interstitial H atom close to the interface between SiO₂ and Si(001) (model no. 2), depth 7.3 Å in Si (interface 1), bonded to 2 Si in charge state +1 and to 1 Si in charge state -1; TASK (remark: one site in one model; a metastable level in HSE06; the same calculation in HSE06 missed its lab check); transition level above valence band of Si (+1/0) 0.73 eV
interstitial H near the interfaces of the HfO₂/SiO₂ stack on Si(110), 0.1 Å into the amorphous SiO2 from interface 3, the second interface of SiO2 with HfO2, bonded to 1 O at charge +1, bonded to 2 Hf at charge -1; HISS (remark: one site in one model; a metastable level in HSE06; the same calculation in HSE06 missed its lab check); transition level above valence band of Si (0/-1) 0.03 eV